Computed values

formula & symmetry & method & volume [Å^3/atom] \\
\hline
MgCd$_{2}$ZnO$_{4}$ & R3m, No. 160 & HSE & 14 \\